{"compound": "delta′-Al3Li", "system": "structure optimized with r2SCAN", "method": "r2SCAN + Boltzmann transport with a constant relaxation time", "remark": "this method missed its lab check on Hall coefficients for a constant mean free path; the mean Hall coefficient's sign depends on the scattering that is assumed", "ordinary low-field Hall coefficient RH at 295 K (negative for electrons) [×10⁻¹⁰ m³/C]": 0.255}
{"compound": "BaZn5", "space_group": "Cmcm", "system": "DFT structure at the r2SCAN level, a axis longest and c shortest", "method": "r2SCAN + Boltzmann transport with a constant mean free path", "remark": "this method missed its lab check", "ordinary Hall coefficient R0 at 295 K in a weak field parallel to a (negative for electron-like carriers) [×10⁻¹⁰ m³/C]": 7.57, "ordinary Hall effect (OHE) coefficient in a weak b-axis magnetic field at 295 K (negative for electrons) [×10⁻¹⁰ m³/C]": 5.55, "ordinary Hall coefficient R0 in the low-field limit (T = 295 K, H ∥ c, negative for electrons) [×10⁻¹⁰ m³/C]": -0.664, "ordinary RH at 295 K (low-field limit, directional average, negative if electron-like) [×10⁻¹⁰ m³/C]": 4.15}
{"compound": "dibarium nitride", "space_group": "R-3m", "system": "structure optimized with r2SCAN", "method": "r2SCAN+SOC + Boltzmann transport with a constant mean free path", "remark": "the same calculation in r2SCAN missed its lab check; without dispersion, so weakly bound layers or chains may lie too far apart; so anisotropic that a polycrystal's value can lie far from the mean", "ordinary Hall coefficient R0 at 295 K in a weak field parallel to a (negative for electron-like carriers) [×10⁻¹⁰ m³/C]": -17.6, "ordinary Hall coefficient R0 in the low-field limit (T = 295 K, H ∥ c, negative for electrons) [×10⁻¹⁰ m³/C]": -3.23, "ordinary RH at 295 K (low-field limit, directional average, negative if electron-like) [×10⁻¹⁰ m³/C]": -12.8}
{"compound": "Ru9Zn7Sb8", "space_group": "Fm-3m", "system": "r2SCAN structure", "method": "PBEsol + Boltzmann transport with a constant relaxation time", "remark": "the same calculation in r2SCAN missed its lab check on Hall coefficients for a constant mean free path; the mean Hall coefficient's sign depends on the scattering that is assumed", "ordinary low-field Hall coefficient RH at 295 K (negative for electrons) [×10⁻¹⁰ m³/C]": -0.841}
{"compound": "LuIrSi", "space_group": "Pnma", "system": "r2SCAN cell and atomic positions, with c > a > b", "method": "LAK + Boltzmann transport with a constant relaxation time", "remark": "the same calculation in r2SCAN missed its lab check on Hall coefficients for a constant mean free path; the mean Hall coefficient's sign depends on the scattering that is assumed", "ordinary Hall coefficient R0 at 295 K in a weak field parallel to a (negative for electron-like carriers) [×10⁻¹⁰ m³/C]": 5.84, "ordinary Hall effect (OHE) coefficient in a weak b-axis magnetic field at 295 K (negative for electrons) [×10⁻¹⁰ m³/C]": 3.02, "ordinary Hall coefficient R0 in the low-field limit (T = 295 K, H ∥ c, negative for electrons) [×10⁻¹⁰ m³/C]": -4.24, "ordinary RH at 295 K (low-field limit, directional average, negative if electron-like) [×10⁻¹⁰ m³/C]": 1.54}
{"compound": "PdSn3", "space_group": "Cmce", "system": "r2SCAN structure, axes b < c < a", "method": "PBEsol + Boltzmann transport with a constant mean free path", "remark": "the same calculation in r2SCAN missed its lab check", "ordinary Hall coefficient R0 at 295 K in a weak field parallel to a (negative for electron-like carriers) [×10⁻¹⁰ m³/C]": -3.58, "ordinary Hall effect (OHE) coefficient in a weak b-axis magnetic field at 295 K (negative for electrons) [×10⁻¹⁰ m³/C]": 2.43, "ordinary Hall coefficient R0 in the low-field limit (T = 295 K, H ∥ c, negative for electrons) [×10⁻¹⁰ m³/C]": -1.86, "ordinary RH at 295 K (low-field limit, directional average, negative if electron-like) [×10⁻¹⁰ m³/C]": -1.00}
{"compound": "TiP-type HfAs", "system": "structure optimized with r2SCAN", "method": "PBEsol + Boltzmann transport with a constant relaxation time", "remark": "the same calculation in r2SCAN missed its lab check on Hall coefficients for a constant mean free path", "ordinary Hall coefficient R0 at 295 K in a weak field parallel to a (negative for electron-like carriers) [×10⁻¹⁰ m³/C]": -20.9, "ordinary Hall coefficient R0 in the low-field limit (T = 295 K, H ∥ c, negative for electrons) [×10⁻¹⁰ m³/C]": -10.5, "ordinary RH at 295 K (low-field limit, directional average, negative if electron-like) [×10⁻¹⁰ m³/C]": -17.4}
{"compound": "CaF2-type cobalt disilicide", "system": "structure optimized with r2SCAN", "method": "HSE06 + Boltzmann transport with a constant relaxation time", "remark": "the same calculation in r2SCAN missed its lab check on Hall coefficients for a constant mean free path", "ordinary low-field Hall coefficient RH at 295 K (negative for electrons) [×10⁻¹⁰ m³/C]": 2.20}
{"compound": "KAu4In6", "space_group": "P-6m2", "system": "structure optimized with r2SCAN", "method": "LAK + Boltzmann transport with a constant relaxation time", "remark": "the same calculation in r2SCAN missed its lab check on Hall coefficients for a constant mean free path", "ordinary Hall coefficient R0 at 295 K in a weak field parallel to a (negative for electron-like carriers) [×10⁻¹⁰ m³/C]": 2.79, "ordinary Hall coefficient R0 in the low-field limit (T = 295 K, H ∥ c, negative for electrons) [×10⁻¹⁰ m³/C]": 5.72, "ordinary RH at 295 K (low-field limit, directional average, negative if electron-like) [×10⁻¹⁰ m³/C]": 3.77}
{"compound": "strontium digallide", "space_group": "P6/mmm", "system": "structure optimized with r2SCAN", "method": "HSE06 + Boltzmann transport with a constant mean free path", "remark": "the same calculation in r2SCAN missed its lab check; the mean Hall coefficient's sign depends on the scattering that is assumed; so anisotropic that a polycrystal's value can lie far from the mean", "ordinary Hall coefficient R0 at 295 K in a weak field parallel to a (negative for electron-like carriers) [×10⁻¹⁰ m³/C]": -4.99, "ordinary Hall coefficient R0 in the low-field limit (T = 295 K, H ∥ c, negative for electrons) [×10⁻¹⁰ m³/C]": 10.7, "ordinary RH at 295 K (low-field limit, directional average, negative if electron-like) [×10⁻¹⁰ m³/C]": 0.223}
{"compound": "Zr3NiO", "space_group": "Cmcm", "system": "r²SCAN geometry, a < c < b setting", "method": "r2SCAN + Boltzmann transport with a constant relaxation time", "remark": "this method missed its lab check on Hall coefficients for a constant mean free path; a component's sign depends on the scattering that is assumed", "ordinary Hall coefficient R0 at 295 K in a weak field parallel to a (negative for electron-like carriers) [×10⁻¹⁰ m³/C]": -1.51, "ordinary Hall effect (OHE) coefficient in a weak b-axis magnetic field at 295 K (negative for electrons) [×10⁻¹⁰ m³/C]": -1.44, "ordinary Hall coefficient R0 in the low-field limit (T = 295 K, H ∥ c, negative for electrons) [×10⁻¹⁰ m³/C]": -0.841, "ordinary RH at 295 K (low-field limit, directional average, negative if electron-like) [×10⁻¹⁰ m³/C]": -1.27}
{"compound": "SrPtSb", "space_group": "P-6m2", "system": "structure optimized with r2SCAN", "method": "r2SCAN+SOC + Boltzmann transport with a constant relaxation time", "remark": "the same calculation in r2SCAN missed its lab check on Hall coefficients for a constant mean free path; without dispersion, so weakly bound layers or chains may lie too far apart; so anisotropic that a polycrystal's value can lie far from the mean", "ordinary Hall coefficient R0 at 295 K in a weak field parallel to a (negative for electron-like carriers) [×10⁻¹⁰ m³/C]": 2.15, "ordinary Hall coefficient R0 in the low-field limit (T = 295 K, H ∥ c, negative for electrons) [×10⁻¹⁰ m³/C]": 6.20, "ordinary RH at 295 K (low-field limit, directional average, negative if electron-like) [×10⁻¹⁰ m³/C]": 3.50}
{"compound": "full-Heusler LiPd2Ge", "system": "structure optimized with r2SCAN", "method": "LAK + Boltzmann transport with a constant relaxation time", "remark": "the same calculation in r2SCAN missed its lab check on Hall coefficients for a constant mean free path; the lattice has imaginary phonons at 295 K in one or more functionals", "ordinary low-field Hall coefficient RH at 295 K (negative for electrons) [×10⁻¹⁰ m³/C]": 0.349}
{"compound": "WC-type niobium(III) nitride", "system": "structure optimized with r2SCAN", "method": "r2SCAN + Boltzmann transport with a constant relaxation time", "remark": "this method missed its lab check on Hall coefficients for a constant mean free path", "ordinary Hall coefficient R0 at 295 K in a weak field parallel to a (negative for electron-like carriers) [×10⁻¹⁰ m³/C]": 115, "ordinary Hall coefficient R0 in the low-field limit (T = 295 K, H ∥ c, negative for electrons) [×10⁻¹⁰ m³/C]": 73.6, "ordinary RH at 295 K (low-field limit, directional average, negative if electron-like) [×10⁻¹⁰ m³/C]": 101}
{"compound": "ZrCoP", "space_group": "Pnma", "system": "r2SCAN cell and atomic positions, with c > a > b", "method": "LAK + Boltzmann transport with a constant relaxation time", "remark": "the same calculation in r2SCAN missed its lab check on Hall coefficients for a constant mean free path", "ordinary Hall coefficient R0 at 295 K in a weak field parallel to a (negative for electron-like carriers) [×10⁻¹⁰ m³/C]": -177, "ordinary Hall effect (OHE) coefficient in a weak b-axis magnetic field at 295 K (negative for electrons) [×10⁻¹⁰ m³/C]": 12.6, "ordinary Hall coefficient R0 in the low-field limit (T = 295 K, H ∥ c, negative for electrons) [×10⁻¹⁰ m³/C]": 100, "ordinary RH at 295 K (low-field limit, directional average, negative if electron-like) [×10⁻¹⁰ m³/C]": -21.4}
{"compound": "CaNiIn2", "space_group": "Cmcm", "system": "r²SCAN geometry, a < c < b setting", "method": "r2SCAN+SOC + Boltzmann transport with a constant mean free path", "remark": "the same calculation in r2SCAN missed its lab check; a component's sign depends on the scattering that is assumed", "ordinary Hall coefficient R0 at 295 K in a weak field parallel to a (negative for electron-like carriers) [×10⁻¹⁰ m³/C]": -0.253, "ordinary Hall effect (OHE) coefficient in a weak b-axis magnetic field at 295 K (negative for electrons) [×10⁻¹⁰ m³/C]": 3.34, "ordinary Hall coefficient R0 in the low-field limit (T = 295 K, H ∥ c, negative for electrons) [×10⁻¹⁰ m³/C]": -1.60, "ordinary RH at 295 K (low-field limit, directional average, negative if electron-like) [×10⁻¹⁰ m³/C]": 0.497}